Zn2CdO3 (space group Cc) by Meep, on r2SCAN with the gap of HSE06 -> extinction ratio of the wire-grid polariser at a wavelength of 193 nm 9.5 dB, optical transmission through the wire-grid polarizer (WGP) at 193 nm 55 %
InBiSe2 (space group C2), gap: HSE06, wavelength: 193, period: 100, width: 30, height: 150 by Meep, on r2SCAN with the gap of HSE06 -> extinction ratio of the wire-grid polariser at a wavelength of 193 nm 20.3 dB, optical transmission through the wire-grid polarizer (WGP) at 193 nm 28 %
Mg3YN3 (space group P63/mmc), gap: G0W0, wavelength: 193, period: 100, width: 30, height: 150 by Meep, on r2SCAN with the gap of G0W0@r2SCAN -> extinction ratio of the wire-grid polariser at a wavelength of 193 nm 33.8 dB, optical transmission through the wire-grid polarizer (WGP) at 193 nm 26 %
MgGaTeIBr (space group R3m), gap: HSE06, wavelength: 193, period: 100, width: 30, height: 150 by Meep, on r2SCAN+rVV10 with the gap of HSE06 -> extinction ratio of the wire-grid polariser at a wavelength of 193 nm 31.9 dB, optical transmission through the wire-grid polarizer (WGP) at 193 nm 27 %
Ni4MgDyH6 (space group F-43m) by Meep, on r2SCAN -> extinction ratio of the wire-grid polariser at a wavelength of 193 nm 23.3 dB, optical transmission through the wire-grid polarizer (WGP) at 193 nm 28 %
ZnMg2N2 (space group Ibca) by Meep, on r2SCAN with the gap of HSE06 -> extinction ratio of the wire-grid polariser at a wavelength of 193 nm 35.9 dB, optical transmission through the wire-grid polarizer (WGP) at 193 nm 26 %
Ag3YOBr3Cl (space group P4/nmm) by Meep, on r2SCAN with the gap of HSE06 -> extinction ratio of the wire-grid polariser at a wavelength of 193 nm 41.1 dB, optical transmission through the wire-grid polarizer (WGP) at 193 nm 28 %
Al2CaN2 (space group P63/mmc) by Meep, on r2SCAN with the gap of HSE06 -> extinction ratio of the wire-grid polariser at a wavelength of 193 nm 36.0 dB, optical transmission through the wire-grid polarizer (WGP) at 193 nm 27 %
V2WO6 (space group P42/mnm) by Meep, on r2SCAN+U with the gap of HSE06 -> extinction ratio of the wire-grid polariser at a wavelength of 193 nm 34.1 dB, optical transmission through the wire-grid polarizer (WGP) at 193 nm 27 %
Bi2DyO4Cl (space group P4/mmm) by Meep, on r2SCAN with the gap of HSE06 -> extinction ratio of the wire-grid polariser at a wavelength of 193 nm 40.1 dB, optical transmission through the wire-grid polarizer (WGP) at 193 nm 17 %
Ta3B2C (space group Cmmm) by Meep, on r2SCAN -> extinction ratio of the wire-grid polariser at a wavelength of 193 nm 26.3 dB, optical transmission through the wire-grid polarizer (WGP) at 193 nm 29 %
NbTa3Ti4Gd4Ca4O28 (space group P2/m) by Meep, on r2SCAN with the gap of HSE06 -> extinction ratio of the wire-grid polariser at a wavelength of 193 nm 39.4 dB, optical transmission through the wire-grid polarizer (WGP) at 193 nm 29 %
In8Al (space group I4/mmm) by Meep, on r2SCAN -> extinction ratio of the wire-grid polariser at a wavelength of 193 nm -0.5 dB, optical transmission through the wire-grid polarizer (WGP) at 193 nm 37 %
Sr5Ge2N6 (space group C2/m), gap: HSE06, wavelength: 193, period: 100, width: 30, height: 150 by Meep, on r2SCAN with the gap of HSE06 -> extinction ratio of the wire-grid polariser at a wavelength of 193 nm 46.2 dB, optical transmission through the wire-grid polarizer (WGP) at 193 nm 28 %
Ta3CN (space group R3m), gap: HSE06, wavelength: 193, period: 100, width: 30, height: 150 by Meep, on PBEsol -> extinction ratio of the wire-grid polariser at a wavelength of 193 nm 26.4 dB, optical transmission through the wire-grid polarizer (WGP) at 193 nm 29 %
Tl2SnCl6 (space group Fm-3m) by Meep, on r2SCAN with the gap of HSE06 -> extinction ratio of the wire-grid polariser at a wavelength of 193 nm 19.7 dB, optical transmission through the wire-grid polarizer (WGP) at 193 nm 14 %